hydroxylated bixbyite In2O3(111), with 3.4 bridging OH per nm², surface In atom (bonded to 5 O; 1.5 Å below the adsorbate-free surface's top heavy atom) beside the adsorbed product of the step O-H* + Si2Cl6 → O-Si(SiCl3)Cl2* + HCl (SiCl3 = trichlorosilyl), coverage 0.56 per nm²; r2SCAN on r2SCAN+rVV10 geometries (remark: the product may have lower forms); Bader charge of In (ground state) 1.88 e; Bader charge of In (with the core hole, counting its charge) 2.29 e